Computed values

r2SCAN+rVV10+SOC gives MgSiF$_{6}$ (magnesium hexafluorosilicate) [Fm$\bar{3}$m, cubic] a formation energy of -3.63 eV per atom.